Computed values

compound & symmetry & case & theory & remark & result \\
\hline
V2Pt9Au & P4/mmm & neutral Pt vacancy (site 3 of 4), 24-atom cell & v2-sregTM & - & DOS within ~0.4 eV of E_F 0.880 states/eV per atom; electron spin polarization in an energy window around E_F 14.67 %; maximum local spin moment 1.051 μ_B \\
HfTaIr6 & Fm-3m & - & AM05 & - & DOS within ~0.4 eV of E_F 0.554 states/eV per atom \\
tetragonal Al6AgSr & P4/mmm & copper incorporated on the silver sublattice, sublattice concentration 1/4 & mBEEF & - & DOS within ~0.4 eV of E_F 0.257 states/eV per atom \\
CoIn8 & P31m & - & HSE & - & DOS within ~0.4 eV of E_F 0.378 states/eV per atom \\
monoclinic Ga4PtIrSr2 & Pm & - & GGA-PBEsol & - & DOS within ~0.4 eV of E_F 0.466 states/eV per atom \\
orthorhombic Pt2La7Te2 & Imm2 & zirconium incorporated on the lanthanum sublattice (3-fold site), sublattice concentration 1/21 & HSE & - & DOS within ~0.4 eV of E_F 0.778 states/eV per atom \\
tetragonal Cr4W & I4/m & neutral tungsten-on-chromium antisite defect, 25 atoms per supercell & HSE & - & DOS within ~0.4 eV of E_F 0.428 states/eV per atom \\
Co2Al2Si & P-3m1 & In substituting for Al, 1 in 12 & r²SCAN & - & DOS within ~0.4 eV of E_F 0.570 states/eV per atom \\
rhombohedral Zn8RhMg3 & R3m & tin incorporated on the zinc sublattice (site 3 of 4), x_Sn = 12.5% & LDA & doubtful & DOS within ~0.4 eV of E_F 0.296 states/eV per atom \\
IrIn6Se2S & P1 & - & GGA-PBEsol & - & DOS within ~0.4 eV of E_F 0.236 states/eV per atom \\
CaFeCoC2 & I-4m2 & B substituting for C, 10% B & GGA-PBEsol & - & DOS within ~0.4 eV of E_F 0.411 states/eV per atom \\
monoclinic TiHfS2Se2 & Pm & neutral sulfur vacancy (next to 1 Hf and 2 Ti), 24 atoms per supercell & optB88-vdW & - & DOS within ~0.4 eV of E_F 0.425 states/eV per atom \\
monoclinic Ga8Ni4Ca & C2/m & neutral gallium vacancy (10-fold site), 26 atoms per supercell & r²SCAN & - & DOS within ~0.4 eV of E_F 0.401 states/eV per atom \\
orthorhombic Ag13Pd3 & Amm2 & lithium incorporated on the palladium sublattice (next to 11 Ag and 1 Pd), sublattice concentration 1/6 & GGA-PBEsol & - & DOS within ~0.4 eV of E_F 0.266 states/eV per atom \\
face-centered cubic palladium & - & substitutional hafnium atom, sublattice concentration 1/27 & LDA & - & DOS within ~0.4 eV of E_F 1.470 states/eV per atom \\
rhombohedral Fe4Mn & R-3m & zinc incorporated on the manganese sublattice, sublattice concentration 1/7 & GGA-PBEsol & - & DOS within ~0.4 eV of E_F 1.095 states/eV per atom; electron spin polarization in an energy window around E_F 38.59 %; total magnetic moment per cell 62.86 μ_B; maximum local spin moment 2.157 μ_B \\